Calculated properties

Task: estimate the DFT (r2SCAN) result for an In atom (bonded to 4 O; to 5 O without the defect; 3.03 Å from the defect) at an O vacancy holding two H (charge +2; as one H on metal and a hydroxyl; the missing O was bonded to 2 In, 1 Ga and 1 Zn; nearest metals Ga at 1.9 Å, Zn at 2.4 Å, In at 2.7 Å, In at 3.0 Å and In at 3.7 Å) in amorphous multicomponent oxide with In, Ga and Zn cations in a mole ratio of 3:2:1 (remark: not checked against measurements; a learned potential made the glass; without the cell's charged background, about 0.2 eV higher per unit of positive charge; with the core hole its sign may differ).
Answer: initial-state In 1s core-level binding energy shift relative to the In average in the defect-free film 0.28 eV and initial-state indium 1s core-electron binding energy minus that of the same atom without the defect 0.16 eV